Ir2Al8Ge in C2/m, (010) surface, 14.2 Å film; DFT-PBEsol; work function 4.36 eV
Pt$_{2}$SnBi (11-20) in P-6m2, No. 187, 8.5-Å-thick slab; DFT-PBEsol; work function 4.49 eV
ZrMnPt$_{2}$ (100) in I4/mmm, No. 139, 6.0-Å-thick slab; mBEEF; work function 4.22 eV
ordered Mg$_{0.8}$Zn$_{0.2}$Rh (110) in P4/mmm, No. 123, 6.5-Å-thick slab; DFT (r2SCAN); work function 4.42 eV
Zr4ZnIn in C2/m, (110) surface, 14.5 Å film; hybrid DFT (HSE06); work function 3.73 eV
NbNi$_{2}$ (001) in I4/mmm, No. 139, 15.6-Å-thick slab; MS1; work function 5.05 eV
Sc2Pt5Zn in Pbam, (100) surface, 11.1 Å film; DFT (r2SCAN); work function 3.98 eV
Mn2AgAl3 in P4/mmm, (110) surface, 7.8 Å film; DFT (r2SCAN); work function 4.61 eV
TiPtGe$_{2}$ (010) in Pmc2$_{1}$, No. 26, 19.3-Å-thick slab; DFT (r2SCAN); work function 4.84 eV
BaY$_{3}$Ru, (001)-cut slab, ≈13-Å-thick layer with the outermost Ba substituted by Ca, indices in the ordered crystal's lattice basis; DFT (r2SCAN); work function 2.98 eV
SrAg$_{2}$Zn (11-20) in R-3m, No. 166, 9.1-Å-thick slab; BEEF-vdW; work function 3.67 eV
ZnNbF$_{6}$ (11-20) in P312, No. 149, 10.0-Å-thick slab; DFT (r2SCAN); work function 4.95 eV
AgP2F12, sheet; DFT (r2SCAN); work function 9.84 eV
Ba$_{2}$YS$_{3}$ (010) in C2/m, No. 12, 18.9-Å-thick slab; DFT-PBEsol; work function 2.63 eV
Ca$_{2}$PdAu (110) in Fm-3m, No. 225, 12.5-Å-thick slab; HISS+SOC; work function 2.87 eV
Pb3S2Se in Immm, (100) surface, 6.3 Å film; optPBE-vdW; work function 4.52 eV
Pd$_{6}$Ag$_{5}$Bi (010) in Cmmm, No. 65, 12.5-Å-thick slab; r2SCAN+rVV10; work function 4.66 eV
Ti$_{4}$Ir$_{3}$, (10-10)-cut slab, ~13 Å thick; DFT-PBEsol; work function 3.85 eV
Mg5PdCu4 in P4/mmm, (110) surface, 8.8 Å film; DFT-PBEsol; work function 3.85 eV
Sn$_{3}$AsTe$_{2}$, (110)-cut slab, ~12 Å thick, indexed on the ordered crystal's axes; hybrid DFT (HSE06); work function 4.47 eV
TaFe$_{2}$Pt (100) in I-4m2, No. 119, 7.4-Å-thick slab; DFT-PBEsol; work function 4.60 eV
Ti3In in Pmmn, (100) surface, 11.8 Å film; DFT-PBEsol; work function 4.35 eV
MnPtF$_{6}$ (10-10) in R-3, No. 148, 6.0-Å-thick slab; DFT-PBEsol (remark: not the ground state); work function 7.64 eV
Ti$_{2}$CuAl$_{4}$ (11-20) in R3m, No. 160, 7.0-Å-thick slab; hybrid DFT (HSE06); work function 3.80 eV
ZrPd$_{6}$Au$_{2}$ (100) in C2/m, No. 12, 4.2-Å-thick slab; DFT-PBEsol; work function 5.18 eV
ordered In$_{0.8}$Ga$_{0.2}$Te$_{0.6}$Se$_{0.4}$ (11-20) in R-3m, No. 166, 4.2-Å-thick slab; DFT (r2SCAN); work function 4.71 eV
Sc$_{5}$ZrSb$_{6}$ (010) in C2/m, No. 12, 6.1-Å-thick slab; DFT-PBEsol; work function 4.07 eV
L12 Pd$_{3}$Cu (111), 11.0-Å-thick slab; DFT-PBEsol; work function 5.26 eV
Pd$_{4}$Ni$_{2}$Ge$_{2}$Si (010) in Amm2, No. 38, 5.4-Å-thick slab; hybrid DFT (HSE06); work function 4.60 eV
hexagonal TaSi$_{2}$ (11-20), 3.2-Å-thick slab; DFT (LDA); work function 4.55 eV; vs experiment: TaSi2 (P6222): work function = 4.71 eV (298 K)
MgHf$_{2}$S$_{4}$ (001) in C2/m, No. 12, 11.0-Å-thick slab; r2SCAN+rVV10; work function 4.84 eV
GaAlAs2 in P-3m1, (11-20) surface, 7.5 Å film; r2SCAN+rVV10+SOC; work function 5.64 eV